DFT results

compound; space group; method; remark; Ga2Al5P7–Ga2In5P7 mixing energy (Imm2 endmembers as reference) [meV atom⁻¹]
Ga2Al2In3P7; Imm2; r2SCAN+D4; doubtful: it includes the strain energy of another functional's geometry; 1.607